At the PBEsol level, monoclinic AgInGa4Te8 (silver indium gallium telluride) [C2, #5] shows a calculated energy of the lowest unoccupied state relative to the highest occupied state of 0.191 eV.

At the SCAN+rVV10 level, In2Al6AsPSb6 [Cm] (remark: doubtful: it includes the strain energy of another functional's geometry) shows an E_form of -0.22 eV atom⁻¹.

According to HSE06, V3B4 [Immm] has an average DOS within approximately ±0.2 eV of the Fermi level of 0.298 states/eV per atom.

According to r2SCAN, tetragonal Mg-Zr-Cd compound Mg2Zr2Cd [I4/mmm, #139] has a calculated VBM–CBM gap of 0.00 eV.

According to r2SCAN, Al replacing vanadium in orthorhombic MgVO3 (magnesium vanadium oxide) [Cmcm, #63] (1 in 8) has a net spin magnetization integrated over the cell of 6 μB and a maximum local spin moment of 0.760 μB.

At the optB88-vdW level, a (10-10)-oriented surface of hexagonal Hf3IrAl3Si2 (hafnium iridium aluminum silicide) [P-62m, #189] (22.7 Å film) (remark: doubtful: it includes the strain energy of another functional's geometry) shows a surface energy of 1.53 J/m².

At the HSE06 level, F replacing S (next to 2 Hf and 1 Zr) in a sheet of ordered Hf0.5Zr0.5SSe (1 in 12) shows a calculated energy of the lowest unoccupied state relative to the highest occupied state of 0.000 eV.

According to LDA, tetragonal Ti2IrSi2 (titanium iridium silicide) [P4/mbm, #127] (remark: doubtful: it includes the strain energy of another functional's geometry) has an E_form of -0.95 eV atom⁻¹.

According to r2SCAN, a neutral Al vacancy (4-fold site) in hexagonal Sc-Ni-Al compound ScNi2Al3 [P63/mmc, #194] (48-atom cell) has a mean radial shift ⟨Δr⟩ of the defect's first neighbours (negative if inward) of -0.059 Å and a greatest distance moved by any host atom of 0.352 Å.

At the HSE06 level, a (101)-oriented surface of tetragonal Pt4Pd5Ge4 (platinum palladium germanide) [I4/m, #87] (7.4 Å film) shows a calculated VBM–CBM gap of 0.00 eV.

According to r2SCAN, Ga replacing Ge in cubic Sc4Ir7Ge6 (scandium iridium germanide) [Im-3m, #229] (1 in 12) has a unit-cell edge length a of 8.146 Å, an average distance from the dopant site to its 5 nearest neighbors of 2.579 Å and a change in cell volume per atom of -0.003 %.

At the r2SCAN level, rhombohedral Mo-Ru compound Mo2Ru5(11-20) [R-3m, #166] (4.0 Å film) shows a workfunction of 4.19 eV.

According to HSEsol, orthorhombic La-Ni-Au compound La2Ni2Au(110) [Cmmm, #65] (11.3 Å film) has a workfunction of 2.64 eV.

According to r2SCAN+D3(BJ), Bi substituting for Ag (site 1 of 2) in Ag3PS4 [Pmn21] (1 in 12) has a substitution energy E_sub of 0.86 eV.

According to HSE06, a neutral P vacancy (site 2 of 7) in monoclinic Ga4B3P7 [Cm, #8] (42-atom cell) has a calculated largest E_g near the Fermi energy of 0.249 eV, a calculated energy of the lowest unoccupied state relative to the highest occupied state of 0.148 eV, a net spin magnetization integrated over the cell of 1 μB and a maximum local spin moment of 0.255 μB.

At the HISS level, a nanosheet of monoclinic ordered PtS0.25SeTe0.75 [Pm, #6] (1 layer) (remark: doubtful) shows an E_vac − E_CBM of 4.25 eV.

According to r2SCAN+D3(BJ)-ATM, S replacing I in monoclinic H6AlO4I [C2/c, #15] (1 in 4) (remark: doubtful: it includes the strain energy of another functional's geometry) has a substitution energy E_sub of 2.53 eV.

At the r2SCAN level, tetragonal Sr-Ca-Ga compound SrCa2Ga(110) [P4/mmm, #123] (5.3 Å film) shows an average DOS within approximately ±0.2 eV of the Fermi level of 0.772 states/eV per atom.

At the BEEF-vdW level, Ga substituting for In (site 3 of 5) in In8PAs7 [Amm2] (1 in 16) shows a calculated energy of the lowest unoccupied state relative to the highest occupied state of 0.000 eV.

At the HSE06 level, orthorhombic Sc2CuS (scandium copper sulfide) [Cmcm, #63] shows an average DOS within approximately ±0.2 eV of the Fermi level of 0.394 states/eV per atom.

At the HSE06 level, orthorhombic Y-Pd-Au-Al compound Y2PdAuAl4(010) [Amm2, #38] (8.7 Å film) (remark: doubtful: it includes the strain energy of another functional's geometry) shows a surface energy of 1.53 J/m².

At the MGGAC level, a neutral Co-on-Cu antisite (next to 5 Al, 5 Co and 4 Cu) in tetragonal Co-Cu-Al compound Co2Cu2Al3 [I4mm, #107] (35-atom cell) shows an average DOS within approximately ±0.4 eV of the Fermi level of 0.407 states/eV per atom, a spin polarisation in the vicinity of the Fermi level of -24.25 %, a net spin magnetization integrated over the cell of 10.25 μB and a maximum local spin moment of 1.687 μB.

At the TM level, Ir replacing Si (site 1 of 2) in keatite (silicon(IV) oxide) (1 in 12) (remark: doubtful: it includes the strain energy of another functional's geometry) shows a substitution energy E_sub of 9.94 eV.

According to HSE06, rhombohedral ordered Mg0.4Zn0.6S0.6Te0.4 [R3m, #160] has a calculated VBM–CBM gap of 1.56 eV.